DFT results

Within r2SCAN+rVV10, orthorhombic LaIn2Bi3 in Cmmm, no. 65 is found to have a width of hyperbolic range of 0.00 eV and a mean interband ε2 from 800 to 2500 nm of 72.
tetragonal Nb2CrPd9 in P4/mmm, no. 123 was studied in DFT (r2SCAN), where its magnetisation equals 0.28 T and its spin polarisation at Fermi level equals 50 %.
Within hybrid DFT (HSE06), monoclinic AuTe2F in Cm, no. 8 is found to have a theoretical band gap of 0.0 eV.
Within r2SCAN+rVV10, tetragonal ZnAu2Br4 in I-42m, no. 121 is found to have a hole mass (in the ab plane) of 1.6 m_e and a hole mass (along c) of 1.6 m_e.
Fe6O7F5 in C2 was studied in r2SCAN+U, where its electrons per atom (filled shells, Fe 3d) equals 5.6, its band centre from the valence band top (filled shells, Fe 3d) equals -5.65 eV, its electrons per atom (filled shells, O 2p) equals 5.1, its band centre from the valence band top (filled shells, O 2p) equals -2.55 eV, its electrons per atom (filled shells, F 2p) equals 5.7 and its band centre from the valence band top (filled shells, F 2p) equals -4.51 eV.
Within DFT (r2SCAN), monoclinic TaNb4Au in P2/m, no. 10 is found to have a mean Bader charge (Ta) of 0.05 e, a mean Bader charge (Nb) of 0.28 e and a mean Bader charge (Au) of -1.16 e.
Within DFT (r2SCAN), orthorhombic HfZr2IrAu2In3 in Amm2, no. 38 is found to have an interband ε2 (0.5 eV) of 46, an interband ε2 (0.75 eV) of 38, an interband ε2 (1 eV) of 26, an interband ε2 (1.25 eV) of 24, an interband ε2 (1.5 eV) of 24 and an interband ε2 (2 eV) of 26.
Within DFT (r2SCAN), Sc2InC in R-3m is found to have a colour CIELAB (L*) of 74, a colour CIELAB (a*) of 0.00, a colour CIELAB (b*) of 1 and a colour CIELAB (C*) of 1.
tetragonal Li8N2Te in I4_1md, no. 109 was studied in GW (G0W0@r2SCAN), where its theoretical least direct gap equals 4.07 eV, its quasiparticle weight at valence top equals 0.75, its quasiparticle weight at conduction bottom equals 0.80, its theoretical band gap with spin-orbit coupling equals 3.92 eV and its theoretical least direct gap with spin-orbit coupling equals 4.03 eV.
K2HgSe in Fm-3m was studied in r2SCAN+rVV10, where its electron effective mass equals 0.44 m_e.
Within DFT (r2SCAN), cubic CaPt4Si12 in Im-3, no. 204 is found to have an interband ε2 (0.5 eV) of 139, an interband ε2 (0.75 eV) of 64, an interband ε2 (1 eV) of 49, an interband ε2 (1.25 eV) of 28, an interband ε2 (1.5 eV) of 15 and an interband ε2 (2 eV) of 9.4.
Within r2SCAN+rVV10 shifted to the HSE06 gap, rhombohedral Cu2PtCl6 in R-3, no. 148 is found to have a refractive index at long wavelengths of 2.58, an electronic permittivity of 6.66, a refractive index at 589 nm of 4.67, a birefringence at long wavelengths of 0.431, a birefringence at 589 nm of 1.895 and an onset of direct absorption at 1 per μm of 2.09 eV.
Within r2SCAN+SOC, orthorhombic Rb2Zn5P4 in Cmcm, no. 63 is found to have a valence spin splitting of 0.00 meV, a valence spin splitting coefficient α of 0.00 eV Å, a conduction spin splitting of 0.00 meV and a conduction spin splitting coefficient α of 0.00 eV Å.
rhombohedral AmGeO in R-3m, no. 166 was studied in DFT (r2SCAN), where its nearest neighbours (Am–O) equals 2.34 Å and its nearest neighbours (Ge–Ge) equals 2.46 Å.
Within DFT (r2SCAN), tetragonal CrRh5Ir2 in I4/mmm, no. 139 is found to have a site moments (Cr) of 2.67 μB and a site moments (Ir) of -0.12 μB.
tetragonal Sr4PtAsO in I4mm, no. 107 was studied in r2SCAN+rVV10, where its theoretical band gap with spin-orbit coupling equals 0.00 eV.